Calculated properties

Q: What does ωB97M-V//ωB97X-D3(BJ) give for the gas-phase insertion Pt(MeCp)(CH3)3 + SiCl2 → Pt(SiCl2CH3)(MeCp)(CH3)2 (remark: this method missed its lab check on activation energies)?
A: The activation enthalpy at 298 K (from separated reactants, singlet path) is 103.5 kJ/mol.